Simulation summary

Q: What does r2SCAN meta-GGA give for NaTl-type AlLi (+1% uniaxial strain along [110])?
A: The average volume per atom is 16.1 Å^3/atom.

Task: estimate the DFT-LDA result for Al₂Re in #194.
Answer: average volume per atom 15.8 Å^3/atom

Q: What does RPBE give for ordered Sn₀.₅Ge₀.₅S₀.₅Se₀.₅ in #160 (+3% biaxial strain in the (0001) plane)?
A: The average volume per atom is 27.1 Å^3/atom.

Task: estimate the DFT (PBEsol) result for ordered Ta₀.₇₅Nb₀.₂₅C in #123.
Answer: average volume per atom 11.0 Å^3/atom